Calculated properties

[r2SCAN+rVV10] substrate-free HfO2 film 6 cation layers thick, cut parallel to the (110) plane of the tetragonal P42/nmc crystal, indexed with a = 3.6 Å, b = 3.6 Å, c = 5.2 Å, coverage of 2 NH3 per 26 Å² on each surface (remark: not checked against measurements; the film left that phase as it relaxed, and what it became depends on the search; the phase may yet survive in DFT; sensitive to the arrangement of H; the k-mesh can miss a band edge): energy from the valence band maximum to the vacuum level (average of both surfaces) = 3.86 eV
[HSE06 on r2SCAN+rVV10 geometries] a free-standing (010) film of 6 cation layers cut from monoclinic (P21/c) ZrO2, with 2 NH3 taken up on each face per 27 Å² cell (remark: not checked against measurements; sensitive to the arrangement of H; the k-mesh can miss a band edge): energy from the valence band maximum to the vacuum level (average of both surfaces) = 5.26 eV, mean electron affinity of the two faces = 0.68 eV, calculated VBM–CBM gap (counting any surface states) = 4.59 eV
[one-shot HSE06 on r2SCAN+rVV10 orbitals and geometries] isolated slab of 6 cation layers cleaved from bulk brookite TiO2 parallel to (100), indexed with a = 9.2 Å, b = 5.4 Å, c = 5.1 Å, coverage of 3 H2O per 28 Å² on each surface (remark: not checked against measurements; some molecules are loosely bound and turn easily; sensitive to the arrangement of H; the k-mesh can miss a band edge): energy from the valence band maximum to the vacuum level (average of both surfaces) = 7.62 eV
[r2SCAN+rVV10] a free-standing (101) film of 6 cation layers cut from tetragonal (P42/nmc) HfO2, indexed on a 3.6 × 3.6 × 5.2 Å cell, bare, doped with 1 Zr for Hf per 45 Å² cell, dopants in the outermost cation layer (remark: not checked against measurements; the doped film is only metastable; the k-mesh can miss a band edge): ionization energy of the surface near the dopants = 7.13 eV, ionization potential on the side away from the dopants = 7.16 eV, dopant-side electron affinity = 2.62 eV, electron affinity (EA) at the face farther from the dopants = 2.65 eV, calculated VBM–CBM gap (counting any surface states) = 4.51 eV